DFT results

Q: What does LDA give for GaAlN2 in P4/mmm (-1% uniaxial strain along [001])?
A: The volume is 8.6 Å³/atom.